Computed values

Formula & Space group & Method & Result \\
\hline
K3Na2ZnF9 & P-3m1 & r2SCAN & resistivity times mean free path along worst axis 264 ×10⁻¹⁶ Ω m²; spin polarisation of current -100 % \\
BaPt2Al2 & P21/c & r2SCAN & resistivity times mean free path along worst axis 46.0 ×10⁻¹⁶ Ω m² \\